bare Co(0001), O atom (bonded to O, and to Co of the surface) of intact adsorbed O2, coverage 1.19 per nm²
functional: r2SCAN on r2SCAN+rVV10 geometries
remark: at best metastable, as a reacted form is lower
ground-state q_Bader(O): -0.46 e
O Bader charge (core-hole state, incl. hole charge): -0.38 e
site-resolved O spin moment in the electronic ground state: 0.21 μ_B
local spin moment of O in the presence of the core hole: -0.02 μ_B
Bader electron gain ΔN of the adsorbate in response to core ionization (overestimates the transferred charge): 0.84

Si(100)-(2×1)-H with singly H-terminated dimer atoms, reaction Si-H* + InMe3 → Si-InMe2* + CH4 (ligand exchange on a hydrogen-ended surface), 1.18 nm² cell
functional: HSE06-D3(BJ)//r2SCAN+rVV10
remark: not checked against measurements
activation energy from the adsorbed state: 1.07 eV
transition-state energy relative to the separated reactants: 0.48 eV
reverse activation energy from the adsorbed products: 2.05 eV
overall barrier height, largest energy difference between any state and a later, higher one, counting desorption: 1.07 eV

reaction ZrCl2(OH)(g) + e⁻ → ZrCl2(g) + OH⁺(g) + 2e⁻
functional: B2GP-PLYP-D3(BJ)//ωB97X-D3(BJ)
remark: not checked against measurements
thermodynamic threshold (T = 0 K): 18.65 eV

an isolated pair of neutral Ge and Pd atoms, lowest electronic state found, relative to the separate atoms
functional: scalar-relativistic MP2
remark: not checked against measurements
potential energy of interaction with the atoms 0.8 Å apart: 411.5 eV
potential energy of interaction with the atoms 0.9 Å apart: 258.4 eV
potential energy of interaction with the atoms 1 Å apart: 162.9 eV
potential energy of interaction with the atoms 1.1 Å apart: 100.2 eV
potential energy of interaction with the atoms 1.2 Å apart: 60.83 eV
potential energy of interaction with the atoms 1.3 Å apart: 36.17 eV

AlClI3(ads) → AlI3(ads) + Cl(ads) on IrAl(110) with mixed Al/Ir termination
functional: RPBE//rev-vdW-DF2
remark: this method puts whole depositions too far uphill; a bond is so stretched that an adsorbate may be little more than its pieces
reaction energy with each species adsorbed separately: 0.14 eV

one Na atom on suspended graphene with a H-saturated double vacancy, each of its 4 edge atoms bearing one H, where it lands, in a periodic sheet of 74 atoms
functional: r2SCAN+rVV10
Φ (atom side): 2.86 eV

Al adatom on Al-terminated D023 Al3Zr(112), ideal cut, lowest-energy termination
functional: PBEsol
remark: the same calculation in r2SCAN missed its lab check on pure metals' adatoms
migration energy barrier in the [-110] direction: 0.29 eV
total activation energy of diffusion (E_form + E_mig) in the [-110] direction, stoichiometric crystal at 300 °C: 0.81 eV
migration barrier along [-110] relative to the lowest metastable state on the path: 0.29 eV
migration barrier across [-110]: 1.18 eV
ΔE_f + ΔE_m for diffusive transport perpendicular to [-110], stoichiometric crystal at 300 °C: 1.71 eV

clean Si(001) 2×1 surface, four-dimer cell, neutral Al atom on Si's site, 1.18 nm² cell
functional: HSE06-D3(BJ)//r2SCAN+rVV10
remark: r2SCAN+rVV10 missed its lab check; may include the trapping of the dopant's carrier
segregation energy from the ninth to the sixth atomic layer, negative if favourable: -0.09 eV

the Σ3 (110) twist grain boundary in L12 Al3Sc
functional: r2SCAN
remark: not checked against measurements; the cut leaves faces that lie above the crystal's plain ones
separation energy: 2.20 J/m²

the bcc W(110) / D513 Ni2Al3(11-20) junction, listed from the bottom up, matched at 9:2 surface cells, strained by up to 1.6%, each crystal's close-packed rows turned from the last one's by 12°
functional: LAK + Landauer transport
remark: the same calculation in r2SCAN missed its lab check on sharp joins of pure metals; an idealized interface
area-normalized resistance: 3.48 fΩ m²
mean electron reflection probability for incidence from the lower W: 72.3 %
⟨R⟩ from the top Ni2Al3 side: 64.7 %
conductance per area from the Landauer formula: 0.1966 ×10¹⁵ S/m²

δ-Ni2Si(100) slab in which one Si atom 3.5 Å below the Ni-terminated surface is replaced by Ta, axes b < a < c
functional: rev-vdW-DF2
remark: metastable, as a structure with a displaced host atom lies lower
height of Ta relative to the top atomic plane of the clean surface: -3.67 Å
off-centre displacement of the tantalum atom: 0.17 Å
closest tantalum–nickel contact distance: 2.44 Å
Bader net atomic charge Q(Ta): 1.17 e
largest shift in a host atom's position: 0.30 Å

amorphous InGaZnO_x (In/Ga/Zn molar ratio 2/1/2), O atom (bonded to 1 In, 2 Ga and 1 Zn at 1.86 to 2.24 Å), defect-free, quenched sample 2
functional: r2SCAN
remark: such values missed their lab check; a learned potential made the glass
¹⁷O NMR quadrupolar coupling parameter C_Q: -3.36 MHz
EFG asymmetry parameter η: 0.40